First-principles data

At the r2SCAN+rVV10//rev-vdW-DF2 level, the dissociation of adsorbed H2 into 2 H adatoms on Ir(111) with CO preadsorbed at 7.8 nm⁻² (1.03 nm² cell) (remark: the same calculation in rev-vdW-DF2 missed its lab check on clean surfaces' barriers; DFT didn't follow the whole path; the clean surface's value is doubtful) shows a TS energy shift, covered minus clean surface, gas-referenced of 0.08 eV.
At the HSE06 on r2SCAN geometries level, an O atom (bonded to 3 Ga; 3.69 Å from the defect) (the higher in coupling of 2 such) at interstitial H (charge -1; as H on metal; nearest metals Ga at 1.5 Å, Ga at 2.6 Å, Ga at 3.4 Å, Ga at 3.4 Å and Ga at 3.5 Å) in Ga2O3 in the amorphous phase (remark: such values missed their lab check; a learned potential made the glass; usually not the lowest form at this charge) shows a ¹⁷O quadrupolar coupling constant C_Q of 6.54 MHz.
At the HSE06-D3(BJ)//r2SCAN+rVV10 level, the reaction O-H* + O-SiH3* → (O)2SiH2* + H2 (later ligand exchange; following O-H* + SiH3(NiPr2) → O-SiH3* + HNiPr2; the grafted Si is bonded to one O of the surface) on α-cristobalite SiO2(101) with 4.9 single silanols per nm² (1.63 nm² cell) (remark: not checked against measurements) shows a ΔE_rxn (to separated products) of -0.52 eV, an energy change to the adsorbed products, before desorption of -0.60 eV and a desorption energy E_des of the gaseous product of 0.07 eV.
At the HSE06 + one-dimensional multiphonon theory level, La on Zr's site in HfZrO4 in Pc (net spin 2 μB at charge +1 and 1 μB at charge 0) (remark: the same atoms are lower as another defect; the host also self-traps holes; from an extrapolated curve; such values missed their lab check badly, and real capture can be far faster) shows a hole trapping cross-section at 300 K, direct multiphonon mechanism, trap charge 0 before capture of 2.8e-15 cm², a hole trapping cross-section at 150 K, direct multiphonon mechanism, trap charge 0 before capture of 1.9e-15 cm², a hole trapping cross-section at 450 K, direct multiphonon mechanism, trap charge 0 before capture of 3.5e-15 cm², a hole capture coefficient C_p at 300 K by direct multiphonon capture, initial charge state 0 of 2.1e-08 cm³/s and an E_a(σ_p) near 300 K, q = 0 before capture of 0.02 eV.
At the rev-vdW-DF2 level, the reaction SiH2I2* → SiHI2* + H* on Si-terminated CoSi2(111) precovered with 3.4 (EtCp) per nm² (1.49 nm² cell) (remark: the layer has a lower arrangement that the search missed; the barrier may be too low, as DFT didn't follow the whole path) shows a length of the breaking Si-H bond in the transition state of 2.17 angstrom, a ν_imag of the transition state (magnitude, slab frozen) of 162 cm⁻¹, a q_ads(TS), net Bader charge of -0.64 e and a zero-point energy correction to the forward activation energy of -0.13 eV.
At the optB86b-vdW on r2SCAN geometries level, vacancy-mediated migration of Be in tungsten carbide (WC) in P-6m2, hexagonal (on C's site, paired with a vacancy of C) (remark: the same calculation in r2SCAN missed its lab check) shows an activation energy of diffusion at a fixed vacancy concentration of 2.66 eV.
According to rev-vdW-DF2 on r2SCAN+rVV10 geometries, the reaction Ca-O + H2 → Ca-H + H-O of one molecule with one Ca-O bond in CaMgSi2O6 glass (at one 2.36 Å bond picked as typical, with the attacked Ca bonded to 6 O, and the leaving O to 1 Si, 1 Mg and 1 Ca at angles of 104° and 129° to the bond) (remark: not checked against measurements; a learned potential made the glass; the search is unsure in glasses with a metal) has an energy of the unreacted molecule adjacent to the bond vs. the isolated molecule and guest-free glass of 0.05 eV.
According to rev-vdW-DF2//r2SCAN+rVV10, the etch step (*Ge)(*GeF)(*Si)SiF + F(g) → (*Ge)(*GeF)SiF2 + *Si• (F• breaking the Si-Si back bond) on Si0.5Ge0.5(100)-2×1 capped with one F per dimer atom (at a site where one Si atom starts bonded to F at 1.59, Si at 2.36, Ge at 2.39, Ge at 2.47 Å, 1.22 nm² cell) (remark: r2SCAN+rVV10 missed its lab check on barriers; a barrierless path may exist; a structure isn't fully relaxed; its electronic state is in doubt; one random arrangement of the alloy; semilocal DFT tends to lower or remove radicals' barriers; the etchant has already bound at the start; the saddle covers only part of the step; the saddle may be that of another motion) has an E_b,rev of 0.79 eV.
At the RPBE on r2SCAN geometries level, vacancy-mediated migration of Bi in diniobium nitride (Nb2N) in P-31m, trigonal (on Nb's site, paired with a vacancy of Nb) (remark: the same calculation in r2SCAN missed its lab check) shows an activation energy of diffusion at a fixed vacancy concentration of 2.45 eV.
According to DD-PBE0 on HSE06 geometries, Si on Al's site next to a vacancy of Al in wurtzite AlN in P63mc (charge 0, spin 1, about C1 symmetry, nucleus: Si with 4 N at 1.69 to 1.80 Å, part of the defect, 5.01 Å from the atom with the most spin) (remark: the isotropic part lacks core polarization) has an isotropic ²⁹Si hyperfine parameter A_iso of 0.70 MHz and an anisotropic HF interaction constant b for ²⁹Si (defined by A∥ = a + 2b) of -0.20 MHz.
At the PBEsol ΔSCF on r2SCAN+rVV10 geometries level, an N atom (in C4H12HfN2; bonded to 2 C and Hf, and to Zr of the surface; one of 2 alike) of the adsorbed product of the step Hf(NMe2)3* → Hf(NMe2)2* + NMe2* (earlier: Hf(NMe2)4 dissociates at its bond to NMe2) on pristine (-111) facet of m-ZrO2 (coverage 0.75 per nm²) (remark: not checked against measurements; the product may have lower forms) shows a ΔE_B(N 1s) vs. N bonded to 2 C and 1 Hf in Hf(NMe2)4(g) of 0.40 eV.
According to HSE06 on r2SCAN geometries, a Ga atom (bonded to 4 O; 3.85 Å from the defect) at interstitial H (charge -1; as a hydroxyl; nearest metals Ga at 2.5 Å, Ga at 2.6 Å, Zn at 2.6 Å, Zn at 2.9 Å and Zn at 3.4 Å) in amorphous Ga-Zn oxide (Ga:Zn = 1:1) (remark: such values missed their lab check; a learned potential made the glass; metals trap two of the electrons; includes a lasting rearrangement of the glass) has a C_Q(⁷¹Ga) of 13.3 MHz.
According to optB86b-vdW on r2SCAN geometries, vacancy-mediated migration of Ga in dinickel silicide (Ni2Si) in Pnma, orthorhombic (on Ni's site, paired with a vacancy of Ni, axes b < a < c, rich limits set by the pure elements or spontaneous vacancies, ignoring other compounds) (remark: the same calculation in r2SCAN missed its lab check; diffusion in real samples may be far faster) has an activation energy for diffusion including vacancy formation in the nickel-rich limit of 2.09 eV and an activation energy for diffusion including vacancy formation in the silicon-rich limit of 1.28 eV.
According to PW6B95-D3(BJ)//ωB97X-D3(BJ), the reactant complex of the gas-phase abstraction MoO2F2 + SiCl3 → MoO2F + SiCl3F (doublet) (remark: not checked against measurements) has a H − H(separated reactants) at 298 K of -14.4 kJ mol⁻¹.
At the rev-vdW-DF2//r2SCAN+rVV10 level, the ligand transfer F* + Zn(acac)2 → acac* + ZnF(acac), which hands acac to a top Zn atom (originally bonded to 4 F and 1 O) on fluorinated w-ZnO(10-10) (11.9 F/nm²) (1.34 nm² cell) (remark: r2SCAN+rVV10 missed its lab check on barriers; a higher saddle may lie on the way; a lower path may exist; crowded by its periodic images; the saddle may be that of another motion; the surface is metastable, as it has a lower form) shows an intrinsic barrier from the adsorbed state of 0.78 eV, an energy of the transition state relative to the isolated reactants of -0.42 eV and a backward barrier from the adsorbed product state of 0.85 eV.
According to r²SCAN, a Ga atom (bonded to 4 O; to 5 O without the defect; 2.28 Å from the defect) at an O vacancy (charge +2; the missing O was bonded to 2 Ga and 1 Zn; nearest metals Ga at 2.3 Å, Zn at 2.3 Å, Ga at 2.4 Å, Ga at 3.1 Å and Ga at 3.4 Å) in amorphous ternary oxide containing gallium and zinc in a mole ratio of 2 to 1 (remark: not checked against measurements; a learned potential made the glass; without the cell's charged background, about 0.2 eV higher per unit of positive charge; with the core hole its sign may differ) has an initial-state Ga 1s core-level binding energy shift relative to the Ga average in the defect-free film of 0.50 eV and an initial-state gallium 1s core-electron binding energy minus that of the same atom without the defect of 0.59 eV.
According to harmonic transition-state theory on optB88-vdW//rev-vdW-DF2, the reaction Al(C2H5)3* → Al(C2H5)2* + C2H5* on Al-terminated γ-TiAl(110) precovered with 3.7 N(CH3)2 per nm² (1.37 nm² cell) (remark: the same calculation in rev-vdW-DF2 missed its lab check on clean surfaces' barriers; the barrier may be far too high, as the path may not begin at the reactant's lowest pose; the layer rearranges into a higher form than its reference, and a lower one may exist; getting through the layer probably has a higher barrier; may be too fast, as any rise to the separated fragments isn't counted) has a log10 of the reactive sticking coefficient at 300 °C, neglecting site blocking by the layer of -7.1.
According to r2SCAN (VASP), C_Sb at the ISF on the (111) plane in aluminum antimonide (AlSb) in F-43m, cubic (charge -1) (remark: not checked against measurements; uncertain by about 0.005 eV from the potential step across the fault) has a dopant segregation energy at the site closest to the fault plane, taken from the side of the polar fault with the lower dopant energy, negative values meaning segregation is favored of 0.057 eV and a minimum segregation energy over sites near the planar fault, for the side of the polar fault on which the defect has the lower energy, negative if bound to the fault of 0.020 eV.
At the r2SCAN-D4/SMD//B3LYP-D4 level, the solution-phase reaction HF + Si(OH)2(CH2OH)(OSiH3) → SiF(OH)2(CH2OH) + SiH3(OH) (solvent: water) (undissociated molecules at 1 mol/L in pure water, no explicit solvent) (remark: checked against only a few measurements; the continuum hydrates HF too weakly) shows a G(products) − G(reactants) at 25 °C of -34.0 kJ mol⁻¹.
At the RPBE ΔSCF on r2SCAN+rVV10 geometries level, a C atom (in C2H5Al; bonded to 3 H and Al) of reacted AlMe3 (split into C2H5Al (on Ta), H (on Ta) and CH3 (on Ta)) on clean Ta(110) (coverage 0.81 per nm²) (remark: not checked against measurements; other products may be lower; a charge-transfer final state, so the main line may lie higher) shows a ΔBE(C 1s) vs. C bonded to 3 H and Al in AlMe3(g) (adsorbate-free surface work function added) of -1.17 eV.
At the CCSD(T) with measured sublimation enthalpies and rev-vdW-DF2's formation energy of the solid level, the reaction Sc(MeCp)3(g) + 3 [Al(CH3)2Cl]2(g) → Al3Sc(s) + 3 Al(CH3)Cl2(g) + 9/2 cyclo[C(CH2)CHCHCHCH](g) + 21/2 H2(g) shows a ΔH_298K for the reaction of 15.05 eV.
At the HSE06-D3(BJ)//r2SCAN+rVV10 level, the reaction O-H* + O-Zr(NMe2)3* → (O)2Zr(NMe2)2* + HNMe2 (later ligand exchange; following O-H* + Zr(NMe2)4 → O-Zr(NMe2)3* + HNMe2; the grafted Zr is bonded to two O and one OH of the surface) on hydroxylated monoclinic HfO2(001), with 7.6 bridging OH per nm² (1.06 nm² cell) shows a calculated electronic gap of the thin slab model with its surface states prior to the reaction step of 4.02 eV, a pre-reaction HOMO level of the slab relative to E_vac of -5.47 eV, a pre-reaction slab LUMO (vs. vacuum) of -1.45 eV, a calculated band gap E_g of the thin slab with surface states at the transition-state geometry of 4.20 eV, a calculated electronic gap of the thin slab model with its surface states following the reaction and release of any volatile product of 4.54 eV and a slab HOMO energy vs. vacuum after reaction (any gas-phase product removed) of -5.73 eV.
According to PBEsol on rescaled r2SCAN geometries, a freestanding 1-nm-thick (11-20)-oriented thin film of Ni2Al3 in P-3m1, trigonal (5 atomic layers) (remark: this method missed its lab check on elements' work functions) has a Φ of 4.80 eV.
According to r2SCAN+rVV10, a surface Ru atom (bonded to 9 Ru, and to O of the adsorbate; 1.2 Å below the adsorbate-free surface's top heavy atom) beside intact adsorbed SOCl2 on Ru(0001) surface with a 1/4 ML p(2×2) oxygen adlayer in hcp hollow sites (coverage 0.99 per nm²) (remark: at best metastable, as a reacted form is lower) has a minimum Ru–Ru bond length of 2.57 angstrom, a largest bonded Ru–Ru distance of 2.72 angstrom and a substrate–adsorbate bond distance d(Ru–O) of 2.22 angstrom.
At the r²SCAN level, an In atom (bonded to 5 O at 2.03 to 2.42 Å) in In2O3 in the amorphous phase (defect-free, quenched sample 6) (remark: such values missed their lab check, which had only other elements; a learned potential made the glass) shows a quadrupole coupling constant C_Q of ¹¹⁵In of 135 MHz and a η_Q of 0.38.
At the r2SCAN+rVV10 level, the reaction Sc(NH2)* + 2 F* → Sc vacancy + ScF2(NH2)(g) at a top Sc atom (originally bonded to 5 F) on fivefold site of ScF3(100) (1.62 nm² cell) (remark: not checked against measurements; includes a rearrangement of the surface; the vacancy's form may be peculiar to r2SCAN+rVV10) shows an energy to desorb the etch product of 5.68 eV.
According to RPBE, V(Al)-C(i) in Al5Mo in R-3c, rhombohedral (vacancy on the 18e Al site, in a hole beside the vacant site) (remark: not checked against measurements) has a relative formation energy of C (most stable site = 0) under extreme Al-rich conditions, at which a native defect forms at no energy cost of 1.14 eV, a relative formation energy of C (most stable site = 0) under extreme Mo-rich conditions, at which a native defect forms at no energy cost of 0.46 eV and a defect formation energy relative to the lowest-energy C site, with chemical potentials halfway between their extremes of 0.71 eV.
At the HSE06 on r2SCAN geometries level, an In atom (bonded to 6 O at 2.14 to 2.43 Å) in amorphous 2:3:1 indium-gallium-zinc oxide (defect-free, quenched sample 5) (remark: such values missed their lab check, which had only other elements; a learned potential made the glass) shows a quadrupole coupling constant C_Q of ¹¹⁵In of 227 MHz.
At the r²SCAN level, an O atom (bonded to 2 In and 2 Ga; 3.88 Å from the defect) at interstitial H (charge -1; as a hydroxyl; nearest metals Ga at 2.5 Å, In at 2.7 Å, Ga at 3.1 Å, In at 3.2 Å and Ga at 3.2 Å) in amorphous In-Ga oxide (In:Ga = 1:2) (remark: not checked against measurements; a learned potential made the glass; the structure isn't a minimum in HSE06; metals trap two of the electrons, and in HSE06 such forms are almost never as stable as charge +1; includes a lasting rearrangement of the glass; without the cell's charged background, about 0.2 eV higher per unit of positive charge; with the core hole its sign may differ) shows an initial-state O 1s core-level binding energy shift relative to the O average in the defect-free film of -0.46 eV and an initial-state oxygen 1s core-electron binding energy minus that of the same atom without the defect of -0.61 eV.
According to PW6B95-D3(BJ)//ωB97X-D3(BJ), the gas-phase reaction HfHCl3 + H2 → HfH2Cl2 + HCl (remark: the same calculation in ωB97M-V missed its lab check on transition metals' reaction enthalpies) has an enthalpy change from reactants to products at 298 K of 202.3 kJ mol⁻¹.
At the DD-RSH-CAM level, the Cu(i) defect in ordered Mg0.5Zn0.5Se in P-4m2, tetragonal (an ordered alloy) (remark: a lower state may be missing; a charge may not be stable; a further charge may be stable; this method missed its lab check) shows a most positive thermodynamically stable charge state of 2 e and a minimum stable charge state of -1 e.
According to r2SCAN+rVV10, the reaction OH(surface) + HF(g) → F(surface) + H2O(g) on hydroxylated MgO(111), with 13.1 bridging OH per nm², after replacing 9.8 OH per nm² by F (0.92 nm² cell) (remark: not checked against measurements) has an average reaction energy from zero to this coverage of -0.76 eV and a mean ΔE_rxn from 6.6 nm⁻² up to this coverage of -0.61 eV.